DFT results

When a surface Hf atom (bonded to 5 O, and to O of the adsorbate; 0.9 Å below the adsorbate-free surface's top heavy atom) beside reacted acetic acid (split into C2H3O (on Hf and O) and OH (on Hf)) on bare, unpassivated (001) surface of the monoclinic polymorph of HfO2 (at a coverage of 0.95/nm²) is calculated with PBEsol ΔSCF on r²SCAN+rVV10 geometries (remark: its lab check passed, but had no case like this; the surface is metastable, as it has a lower form; its calibration, in a metal, may not carry over; other products may be lower; less sure for a transition metal in a compound), the Hf 4f7/2 XPS peak position on a binding-energy scale zeroed at the adsorbate-free surface's vacuum level and calibrated with one measured line is 21.67 eV.

When a Hf atom (in C5H5Hf; bonded to 5 C, and to 3 O of the surface) of the adsorbed product of the step O-H* + (O)2Hf(C5H5)(NMe2)* → (O)3Hf(C5H5)* + HNMe2 (earlier: HfCp(NMe2)3 binds at O-H and loses NMe2 as HNMe2, then the grafted group loses NMe2 as HNMe2 to another O-H) on a-SiO2 with OH coverage of 4.1 nm⁻² (at a coverage of 0.69/nm²) is calculated with HSE06 ΔSCF on r²SCAN+rVV10 geometries (remark: its lab check passed, but had no case like this; one small patch, and a learned potential made the glass; the surface is metastable, as it has a lower form; its calibration, in a metal, may not carry over; the product may have lower forms; less sure for a transition metal in a compound), the Hf 4f7/2 XPS peak position on a binding-energy scale zeroed at the adsorbate-free surface's vacuum level and calibrated with one measured line is 22.71 eV.

We ran HSE06 ΔSCF on r²SCAN+rVV10 geometries on a Hf atom (in Cl3Hf; bonded to 3 Cl, and to 4 N of the surface) of the adsorbed product of the step N-H* + HfCl4 → N-HfCl3* + HCl on (0001)-oriented β-Si3N4 with surface concentrations of 6.0 × 10¹⁴ NH2/cm² and 6.0 × 10¹⁴ NH/cm² (at a coverage of 0.67/nm²) (remark: its lab check passed, but had no case like this; its calibration, in a metal, may not carry over; the product may have lower forms; less sure, as electrons probably drifted into a level that the hole pulls down; less sure for a transition metal in a compound) and found that its Hf 4f7/2 XPS peak position on a binding-energy scale zeroed at the adsorbate-free surface's vacuum level and calibrated with one measured line is 20.37 eV.

We ran PBEsol ΔSCF on r²SCAN+rVV10 geometries on a Hf atom (bonded to 4 N, and to 2 Ir of the surface) of intact adsorbed Hf(NMe2)4 on uncovered (111) face of iridium (at a coverage of 0.98/nm²) (remark: its lab check passed, but had no case like this; its calibration, in a metal, may not carry over; less sure for a transition metal in a compound) and found that its Hf 4f7/2 core-level binding energy relative to EF (calibrated against one experimental peak) is 14.87 eV.

We ran HSE06 ΔSCF on r²SCAN+rVV10 geometries on a Hf atom (in Cl3Hf; bonded to 3 Cl, and to 2 O of the surface) of the adsorbed product of the step O-H* + HfCl4 → O-HfCl3* + HCl on a-InGaZnO4 with OH coverage of 6.9 nm⁻² (at a coverage of 0.86/nm²) (remark: its lab check passed, but had no case like this; one small patch, and a learned potential made the glass; the surface is metastable, as it has a lower form; its calibration, in a metal, may not carry over; the product may have lower forms; less sure for a transition metal in a compound) and found that its Hf 4f7/2 XPS peak position on a binding-energy scale zeroed at the adsorbate-free surface's vacuum level and calibrated with one measured line is 22.07 eV.

We ran HSE06 ΔSCF on r²SCAN+rVV10 geometries on a Hf atom (in C6H18HfN3; bonded to 3 N, and to 3 O of the surface) of the adsorbed product of the step O-H* + Hf(NMe2)4 → O-Hf(NMe2)3* + HNMe2 on 4H-SiC(0001), with one OH on each top Si atom (coverage 1.02 per nm²) (remark: its lab check passed, but had no case like this; an idealized termination; its calibration, in a metal, may not carry over; the product may have lower forms; less sure for a transition metal in a compound) and found that its Hf 4f7/2 XPS peak position on a binding-energy scale zeroed at the adsorbate-free surface's vacuum level and calibrated with one measured line is 20.38 eV.

When a Hf atom (bonded to 2 H and 8 C, and to 3 Mo of the surface) of intact adsorbed HfCp2Me2 on uncovered (110) face of molybdenum (at a coverage of 0.89/nm²) is calculated with PBEsol ΔSCF on r²SCAN+rVV10 geometries (remark: its lab check passed, but had no case like this; partly dissociated, with a bond stretched by over 18%; its calibration, in a metal, may not carry over; at best metastable, as a reacted form is lower; less sure for a transition metal in a compound), the Hf 4f7/2 core-level binding energy relative to EF (calibrated against one experimental peak) is 15.11 eV.